Simulation summary

Q: What does r2SCAN give for Zn2SnO4 (P4122) with Ga on 12.5% of the Zn sites (3.1×10²¹ cm⁻³) (periodic array of neutral dopants, site beside 6 O, at the undoped r2SCAN lattice, site symmetry 2) (remark: not checked against measurements; another form is close in energy, and other methods may prefer it)?
A: The SOC-induced change in EF − E_CBM (undoped host, rigid-band approximation, same electron concentration) is -0.001 eV.

Task: estimate the r2SCAN result for MgZnO2 (Pmc21) with H on 6.25% of the O sites (2.6×10²¹ cm⁻³) (ordered alloy, periodic array of neutral dopants, site beside 2 Mg and 2 Zn, at the undoped r2SCAN lattice, site symmetry m) (remark: not checked against measurements; another form is close in energy, and other methods may prefer it).
Answer: SOC-induced change in EF − E_CBM (undoped host, rigid-band approximation, same electron concentration) -0.001 eV